DFT results

When holes in La5Pb3P [P6_3/mcm] is calculated with r2SCAN+SOC (remark: The undoped crystal's own electrons and holes change the coefficient by 10 μV/K or more up to 10²⁰ per cm³ at 300 K, up to 10²¹ at 600 K and up to 10²¹ at 900 K, and the second set's often at heavier doping and lower temperature too. Those values, of which some even have their sign reversed, hang on the gap, and on giving electrons and holes the same relaxation time. r2SCAN can close a real gap), the highest power factor over relaxation time (900 K) is 1.1 ×10¹⁰ W/(m K² s).
When electron transport in C3H4KN7O [P2_1] is calculated with HSE06+SOC (remark: The electrons are so heavy that they may hop rather than move in bands, which the calculation assumes), the highest power factor over relaxation time (300 K) is 5.3 ×10¹⁰ W/(m K² s).
When electrons in Ba3YInS6 [R-3c] is calculated with HSE06+SOC, the highest power factor over relaxation time (with a coefficient of at least 100 microvolt per K, 300 K) is 9.1 ×10¹⁰ W/(m K² s).
We ran HSE06+SOC on electron transport in WMo2Te2Se4 [P3m1] and found that its highest power factor over relaxation time (with a coefficient of at least 100 microvolt per K, 300 K) is 2.3 ×10¹⁰ W/(m K² s) and its highest power factor over relaxation time (with a coefficient of at least 100 microvolt per K, 600 K) is 11 ×10¹⁰ W/(m K² s).
We ran HSE06+SOC on electron transport in BiSb3Te6 [R3m] and found that its highest power factor over relaxation time (with a coefficient of at least 100 microvolt per K, 300 K) is 2.5 ×10¹⁰ W/(m K² s), its highest power factor over relaxation time (with a coefficient of at least 100 microvolt per K, 600 K) is 7.4 ×10¹⁰ W/(m K² s) and its highest power factor over relaxation time (with a coefficient of at least 100 microvolt per K, 900 K) is 14 ×10¹⁰ W/(m K² s).
When electron transport in LaCuSi [P6_3/mmc] is calculated with r2SCAN+SOC (remark: The undoped crystal's own electrons and holes change the coefficient by 10 μV/K or more up to 10²¹ per cm³ at 300 K, up to 10²¹ at 600 K and up to 10²¹ at 900 K, and the second set's often at heavier doping and lower temperature too. Those values hang on the overlap, and on giving electrons and holes the same relaxation time. r2SCAN can close a real gap. HSE06 gives these bands no gap), the highest power factor over relaxation time (600 K) is 4.9 ×10¹⁰ W/(m K² s) and the highest power factor over relaxation time (900 K) is 7.0 ×10¹⁰ W/(m K² s).
When holes in Ag2SiS3 [P2_1/c] is calculated with HSE06+SOC, the highest power factor over relaxation time (900 K) is 19 ×10¹⁰ W/(m K² s).
We ran HSE06+SOC on holes in Bi2Ge3Te6 [R3m] and found that its highest power factor over relaxation time (300 K) is 5.6 ×10¹⁰ W/(m K² s), its highest power factor over relaxation time (600 K) is 5.2 ×10¹⁰ W/(m K² s) and its highest power factor over relaxation time (900 K) is 5.4 ×10¹⁰ W/(m K² s).